gaseous SbFBr2, name: dibromofluoroantimony
functional: ωB97M-V//ωB97X-D3(BJ)
Br 4p share of the orbital emptied by vertical ionization: 59 %
Sb 5p share of the orbital emptied by vertical ionization: 19 %
Sb 5s share of the orbital emptied by vertical ionization: 15 %
F 2p share of the orbital emptied by vertical ionization: 5 %
root-mean-square radius of the orbital emptied by vertical ionization: 2.2 Å

gaseous BBr3, name: boron tribromide
functional: ωB97M-V//ωB97X-D3(BJ)
Br 4p share of the orbital emptied by vertical ionization: 100 %
root-mean-square radius of the orbital emptied by vertical ionization: 2.3 Å